DFT results

| compound | space group | case | functional | remark | principal ⁷⁷Se hyperfine coupling constant (smallest in magnitude) [MHz] | principal ⁷⁷Se hyperfine coupling constant (second largest in magnitude) [MHz] | principal value of A(⁷⁷Se) with the largest magnitude [MHz] |
|---|---|---|---|---|---|---|---|
| 4H-SiC | P63mc | Se on C's site, 4H polytype, charge +1, spin 1/2, on the hexagonal site of C, about Cs symmetry, nucleus: Se with 4 Si at 2.24 to 2.35 Å, part of the defect, 2.35 Å from the atom with the most spin | HSE06 | the isotropic part lacks core polarization; in a test radical the isotropic part was over 25% off the all-electron value | 277 | 280 | 299 |